First-principles data

* Ca2PtInGaAs3 (10-12) surface [P-3m1, No. 164]: r2SCAN+rVV10 (remark: perhaps lowered by a distortion) surface energy 0.92 J/m²
* MgTeS3 [P63, No. 173]: r2SCAN+rVV10 (remark: without LO-TO splitting) highest-frequency Γ mode without LO–TO splitting 366 cm⁻¹
* beryllium silicon nitride [P-4m2, No. 115]: DFT (r2SCAN) shear modulus G 194 GPa, elastic modulus (E) 461 GPa
* Sn4GePI [Fdd2, No. 43]: r2SCANh volume per atom 30.2 Å^3/atom
* CsPrS2 [R-3m]: r2SCAN+rVV10 E_f -2.13 eV atom⁻¹
* Y2ScCS2 [P63/mmc]: DFT (r2SCAN) E_f -1.70 eV atom⁻¹
* KY2AgO4 [P-3m1, No. 164], temperature: 300: DFT (r2SCAN) κ_L,c(300 K) from DFT (r2SCAN) + phonon BTE 4.88 W/m-K
* BeSiAs2 [P-42c]: DD-RSH-CAM with spin-orbit coupling calculated lowest direct band-to-band transition energy minus band gap in DD-RSH-CAM 0.00 eV
* Cd9Ga4Te11 (134) surface [Pmm2, No. 25]: r2SCAN+rVV10 surface energy 0.43 J/m²
* Li5Zr5Os4AlSn5 [I-4, No. 82]: r2SCANh calculated band gap with SOC 0.78 eV, crystal density 9.03 g/cm³, energy above the convex hull of competing phases 72 meV/atom
* CsXeF5 (111) surface [Pnma, No. 62]: r2SCAN+rVV10 surface energy 0.26 J/m²
* hafnium trialuminide [I4/mmm, No. 139]: DFT (r2SCAN) volume per atom 16.8 Å^3/atom